DFT results

* Mn2HgF6 (P42/mnm): PBE+U largest on-site spin moment 4.670 μB
* MgMnFeO$_4$ (No. 31): PBE+U largest on-site spin moment 4.260 μB
* Y$_3$Co$_2$Ni$_7$ (No. 166): DFT (PBE) largest on-site spin moment 1.410 μB
* Gd$_3$Pt$_2$Al$_2$ (No. 57): PBE+U largest on-site spin moment 7.020 μB